Calculated properties

Q: What does SOGGA11-X give for ZnMnCr₂F₈ in C2/m, No. 12 (remark: not the ground state)?
A: The computed largest energy gap near the Fermi level is 5.234 eV, the computed highest occupied to lowest unoccupied eigenvalue gap is 5.234 eV and the highest spin moment of any atom is 4.665 Bohr magnetons.